Simulation summary

- monoclinic Cd₂Mg₃Ag₂I₁₂ (space group P2/m): HSE06 V/N 38 Å3/atom
- MgZn5O6 (space group Cmc21): HSE06 V/N 12 Å3/atom
- iridarsenite (iridium diarsenide) (space group P2₁/c): r2SCAN mass per unit volume 10.73 g/cm3, ΔE vs. competing phases -116 meV per atom, E_coh 4.83 eV atom⁻¹; vs lab value: density 10.86 g/cm³ (300 K)
- tetragonal BeLi₂O₂ (space group I4̄2d): HSE06 theoretical minimum direct band gap 7.48 eV